Calculated properties

According to G0W0@ωB97X-D3(BJ)//ωB97X-D3(BJ), gaseous HfCl2Br (name: bromodichlorohafnium) (remark: not checked against measurements) has an electron binding energy of occupied level 1, numbered downward from the highest with degenerate levels taken together of 8.0 eV, an electron binding energy of occupied level 2, numbered downward from the highest with degenerate levels taken together of 11.5 eV, an electron binding energy of occupied level 3, numbered downward from the highest with degenerate levels taken together of 12.3 eV, an electron binding energy of occupied level 4, numbered downward from the highest with degenerate levels taken together of 12.4 eV, an electron binding energy of occupied level 5, numbered downward from the highest with degenerate levels taken together of 12.6 eV and an electron binding energy of occupied level 6, numbered downward from the highest with degenerate levels taken together of 12.9 eV.

At the r²SCAN ΔSCF on HSE06 geometries level, a Zn atom (bonded to 4 O at 1.83 to 2.08 Å; 4.0 Å from the defect's centre; 2.4 Å into the amorphous InGaZnO4 from the interface) at C on O's site with added H (charge +7; 4.6 Å into the amorphous InGaZnO4 from the interface) in a stack of amorphous InGaZnO4 capped with amorphous Al2O3 (remark: atoms' shifts narrowly missed their lab check; one small model of the interface; includes a wider rearrangement of the stack; an unsure alignment; atoms move off their sites) shows a Zn 2p core-level shift relative to the same atom in the defect-free structure of 1.10 eV.

At the rev-vdW-DF2 level, the reaction Cu(hfac)(vtms)(g) + 1/2 SiH4(g) → Cu(s) + 1/2 SiH3OC(CF3)(CHC(CF3)(O))(g) + 1/2 Hhfac(g) + vtms(g) (Hhfac: hexafluoroacetylacetone (enol), hfac: hexafluoroacetylacetonate, vtms: vinyltrimethylsilane, SiC5H12) (remark: this method missed its lab check, putting depositions too far uphill) shows an electronic reaction energy ΔE_r of -0.15 eV, a reaction Gibbs energy at 200 °C with all gaseous species at partial pressures of 1 bar of -0.67 eV, a reaction Gibbs energy at 300 °C with all gaseous species at partial pressures of 1 bar of -0.78 eV and a reaction Gibbs energy at 400 °C with all gaseous species at partial pressures of 1 bar of -0.89 eV.

At the HSE06 ΔSCF on r²SCAN+rVV10 geometries level, a surface O atom (bonded to H and 2 Al, and to Al of the adsorbate; donating 2 H bonds to O; 0.2 Å above the adsorbate-free surface's top heavy atom) beside intact adsorbed Al2Me6 on hydroxyl-terminated α-Al2O3(0001) at a bridging OH coverage of 15.3 nm⁻² (coverage 0.73 per nm²) (remark: its lab check passed, but had no case like this; partly dissociated, with a bond stretched by over 18%) shows an O 1s core ionization energy (relative to the vacuum level of the surface with no adsorbate, calibrated using one experimental peak) of 536.42 eV and an O 1s binding energy shift relative to the substrate peak of 2.26 eV.

At the r²SCAN with a full core hole level, an O atom (neighbours Ga at 1.87 Å (which has 4 O), Zn at 1.97 Å (4 O), Zn at 2.00 Å (4 O), In at 2.20 Å (6 O)) in melt-quenched amorphous InGaZnO4 (quench rate 3 K/ps) (defect-free, quenched sample 7, 1 eV broadening, energy scale calibrated to ZnO's measured peak) (remark: such values missed their lab check; a learned potential made the glass) shows an O K-edge XANES onset energy at σ = 0.25 Mb of 532.83 eV, a centre of gravity of the oxygen K-edge X-ray absorption spectrum over 528–548 eV of 538.58 eV, a photon energy of the 1st of 3 absorption maxima at the oxygen K edge of 534.8 eV, an O K-edge photoabsorption peak location (no. 2 of 3) of 537.7 eV and an O K-edge absorption peak energy (3rd of 3 peaks) of 545.4 eV.

At the r²SCAN ΔSCF on r²SCAN+rVV10 geometries level, a C atom (bonded to H and 2 C; one of 4 alike) of intact adsorbed benzotriazole on clean, distorted cubic TaN(100) surface (coverage 0.65 per nm²) (remark: its lab check passed, but had no case like this; the thin slab distorts; the surface is metastable, as it has a lower form; the slab is probably too thin, so it may be 0.4 eV off) shows a BE(C 1s) relative to the Fermi edge with single-line experimental calibration of 284.94 eV.

At the DFT-HSE06 level, substitutional Na on the Mg site in CdMg3Te4 (P-43m) (an ordered alloy) shows a d_min(Na–Te), q = +1 of 2.84 Å and a Na displacement from the ideal lattice site, charge state +1 of 0.80 Å.

At the HSE06 band edges on the r²SCAN+rVV10 line-up level, a zero-bias junction of FE Hf0.5Zr0.5O2(001) (Pca2_1) with Ti-terminated TiN(111) on both sides (8 cation planes thick, ordered alloy, rock-salt TiN strained to fit the film, abrupt single-domain model, polarization counted from cubic fluorite, with Pt in place of the metal of the electrode's first plane at its top interface, polarized away from the top interface) (remark: this method missed its lab check; an electrode reconstructed; the film became distorted at an interface) shows an electron Schottky barrier height with polarization pointing away from the interface of 3.04 eV, a Φ_n (P pointing toward the interface) of 0.99 eV, a Φ_p (P pointing away from the interface) of 2.70 eV and a hole barrier height for polarization directed toward the interface of 4.75 eV.

At the DFT-r2SCAN level, a Zn atom (bonded to 4 O; to 5 O without the defect; 3.03 Å from the defect) at interstitial H (charge -1; as a hydroxyl; nearest metals In at 2.3 Å, Ga at 2.5 Å, Ga at 2.6 Å, Ga at 2.7 Å and Zn at 3.0 Å) in amorphous mixed oxide of indium, gallium and zinc in the atomic proportions 2:3:1 (remark: such values missed their lab check; a learned potential made the glass; metals trap two of the electrons, and in HSE06 such forms are almost never as stable as charge +1; includes a lasting rearrangement of the glass) shows a ⁶⁷Zn quadrupolar coupling constant C_Q of 25.2 MHz and a quadrupolar asymmetry of 0.45.

At the DFT-r2SCAN level, interstitial Cu at the Ga core of the 60° perfect dislocation in GaAs (F-43m) (Burgers vector 1/2⟨110⟩, line along ⟨110⟩, glide plane (111), core structure: glide set, with a 5/7 ring and a single period, one defect per 16.0 Å of line) shows a d_NN(Cu) at the dislocation core, q = -1 of 2.36 Å, a Loewdin partial charge of the copper atom at the dislocation core, for overall defect charge -1 of 0.82 e, a lowest-energy site to core center distance (q = -1) of 0.9 Å and an excess Voronoi volume of its most stable site in the clean dislocation core, for charge state -1 of 4.3 %.

At the CCSD(T)//ωB97X-D3(BJ) level, the gas-phase protolysis Ga(CH3)3 + CH3CH(CH3)OH → Ga(CH3CH(CH3)O)(CH3)2 + CH4 (remark: the same calculation in ωB97M-V missed its lab check on activation energies; its basis overbinds saddles with such heavy atoms, so the barrier is probably too low) shows an enthalpic barrier at 298 K from infinitely separated reactants along the singlet reaction path of 27.6 kJ/mol.

At the r²SCAN+rVV10//rev-vdW-DF2 level, an adlayer of NO on the Al-terminated (10-11) surface of Ni2Al3 (1.21 nm² cell) (remark: not checked against measurements; may be too high, as it was run without spin) shows an E_ads per adsorbate at 0.8 nm⁻² (average, negative = bound) of -4.41 eV, an E_ads per adsorbate at 4.1 nm⁻² (average, negative = bound) of -4.33 eV and an E_ads per adsorbate at 9.1 nm⁻² (average, negative = bound) of -3.84 eV.

According to PBEsol on r²SCAN geometries, Zr diffusion via vacancies in WC (P-6m2) (on W's site, paired with a vacancy of W) (remark: not checked against measurements; activation energies built on it missed their lab check) has a barrier to migration parallel to the (001) plane of 3.98 eV, an upper bound on the 3D migration barrier of 3.98 eV and a highest saddle-point energy for solute jumps, relative to the most stable solute–vacancy pair of 2.02 eV.

According to r²SCAN ΔSCF on r²SCAN+rVV10 geometries, an O atom (in CO; bonded to C, and to W of the surface) of the adsorbed product of the step Ni(CO)4 → Ni(CO)3* + CO* on bare W(110) (coverage 0.88 per nm²) (remark: not checked against measurements; the product may have lower forms) has a BE(O 1s) + Φ(adsorbate-free surface) − BE(O 1s, O bonded to C in Ni(CO)4 gas) of -4.38 eV, an O 1s BE shift, initial-state part (adsorbate-free surface WF added, reference: O bonded to C in gas-phase Ni(CO)4) of -0.79 eV and an O 1s BE shift due to final-state effects, referenced to O bound to C in Ni(CO)4 vapor (WF of the adsorbate-free surface added to the BE) of -3.59 eV.

According to rev-vdW-DF2//r²SCAN+rVV10, the etch step *Zr + *OH + HF(g) + HF(g) → *Zr-F + HF(g) + H2O(g) (HF turning OH into H2O, with a second HF as the proton's relay) on monoclinic-phase ZrO2(001) hydroxylated to 7.5 bridging OH per nm² (1.07 nm² cell) (remark: not checked against measurements; a better way to the gas may need less; no saddle was found; the barrier from the intact adsorbed state is unknown) has an overall reaction barrier, taken as the greatest climb from any state to a later one on the energy profile including desorption of 1.77 eV.

According to CCSD(T)//ωB97X-D3(BJ), gaseous Ag(dmae) (name: (2-dimethylaminoethoxo)silver) (remark: not checked against measurements) has an ionisation energy (vertical) of 7.62 eV, a vertical electron affinity (VEA) of 0.63 eV, an adiabatic electron affinity (rearranged anion) of 0.90 eV and a vertical detachment energy of the isomerized anion of 1.50 eV.

At the transition-state theory with Eckart tunneling on CCSD(T)//ωB97X-D3(BJ) level, the gas-phase ligand exchange BBr3 + Al(CH3)2Cl → BBr2Cl + Al(CH3)2Br (remark: not checked against measurements; overstated, as the saddle lies below the reactants; its basis overbinds saddles with such heavy atoms, so the barrier is probably too low) shows a common logarithm of the high-pressure limiting rate coefficient in cm³ molecule⁻¹ s⁻¹ at 100 °C of -12.9, a common logarithm of the high-pressure limiting rate coefficient in cm³ molecule⁻¹ s⁻¹ at 200 °C of -13.4, a common logarithm of the high-pressure limiting rate coefficient in cm³ molecule⁻¹ s⁻¹ at 300 °C of -13.7 and a common logarithm of the high-pressure limiting rate coefficient in cm³ molecule⁻¹ s⁻¹ at 400 °C of -13.8.

At the PBEsol ΔSCF on r²SCAN geometries level, substitutional Pd on the Si site in zinc-blende SiGe (an ordered alloy, charge +2, atom: Si with 4 Ge at 2.39 to 2.42 Å, 3.9 Å from the defect) (remark: such values missed their lab check; one k-point can split like atoms by about 0.3 eV; the frozen core may make Si's shifts 10 to 20% too large; less sure, as charge may have moved towards the hole) shows a Si 2p core-electron binding energy shift (ΔCEBE) relative to the pristine lattice of 0.37 eV.

At the DD-PBE0 on HSE06 geometries level, substitutional W on the Hf site in polar orthorhombic HfO2 (Pca21) (charge +1, spin 1/2, about C1 symmetry, nucleus: W with 7 O at 1.93 to 2.20 Å, part of the defect and with the most spin) (remark: transition-metal guests' couplings missed their lab check; much of the isotropic part may be the PAW potential's error; the PAW potential made test molecules' isotropic parts too large; the electron may be partly the host's own; the orbital term is left out, and may be large; the isotropic part lacks core polarization) shows an isotropic hyperfine parameter a for ¹⁸³W of -196 MHz.

At the r²SCAN on r²SCAN+rVV10 geometries level, a freestanding (001)-oriented antipolar Pbca ZrO2 thin film with a thickness of 6 cation layers (indexed on a 10.1 × 5.3 × 5.1 Å cell, bare, doped with 1 Si for Zr per 53 Å² cell, dopants in the outermost cation layer) (remark: not checked against measurements) shows an energy of solution of silicon from α-cristobalite, releasing monoclinic ZrO2 of -0.205 eV per Si and a vacuum-level step change ΔΔE_vac (doped minus undoped, dopant side minus opposite side) of 0.29 eV.

At the DFT-r2SCAN level, a vacancy on the O sublattice in hexagonal GeO2 (net spin 1 μB at charge +1 and 0 μB at charge 0, in a metastable form at charge +1) (remark: one charge is never the lowest (negative U); from an extrapolated curve; such barriers missed their lab check, and real ones can be far lower) shows a ΔE_b for e⁻ capture (Marcus), initial charge state +1 of 1.28 eV, a classical activation energy for hole capture at charge 0, from the CC diagram of 0.08 eV and a Marcus-theory energy barrier to hole capture, initial charge 0 of 0.13 eV.

According to RPBE on r²SCAN geometries, Ta diffusion via vacancies in W2C (P-31m) (on W's site, paired with a vacancy of W) (remark: not checked against measurements; activation energies built on it missed their lab check) has an activation energy for migration in the [001] direction of 3.07 eV, an upper bound on the 3D migration barrier of 3.14 eV and a highest saddle-point energy for solute jumps, relative to the most stable solute–vacancy pair of 2.59 eV.

At the DFT (LDA) level, polar o-Hf0.25Zr0.75O2 with 6.25% of the cations replaced by Gd and 1.56% of the O sites left vacant as compensation (stress-free, one quasi-random Zr23Hf7Gd2O63 cell, uniform polarization reversal with oxygen crossing the cation planes, through Pbcm) (remark: not checked against measurements) shows a ferroelectric switching barrier of 135.6 meV per formula unit, an energy of the polarization-reversed state with respect to the starting state, for a fixed dopant arrangement of 3.0 meV per formula unit and a P_s along c (ΔP/2) of 66.0 μC cm⁻².

According to HSE06-D3(BJ) on r²SCAN+rVV10 geometries, one N2 molecule on unsupported graphene containing a single-hexagon pore of six vacant sites (at the transition state for passing through) (remark: a lower path may be missing; the gas bonds to the opening on its way, and may stay there; the molecule can also react with the sheet) has a largest counter-aligned local moment, magnitude within its PAW sphere of 0.59 μ_B and a max. local moment magnitude (PAW sphere) of 0.59 μ_B.